1. bare monoclinic HfO2(-111), surface Hf atom (bonded to 6 O, and to O of the adsorbate; 1.3 Å below the adsorbate-free surface's top heavy atom; one of 2 alike) beside intact adsorbed HCOOH, coverage 0.76 per nm²: PBEsol ΔSCF on r2SCAN+rVV10 geometries (remark: its lab check passed, but had no case like this; its calibration, in a metal, may not carry over; at best metastable, as a reacted form is lower; less sure for a transition metal in a compound) binding energy E_b of the hafnium 4f7/2 level with respect to the vacuum level of the surface without adsorbates (calibrated to one measured line) 21.28 eV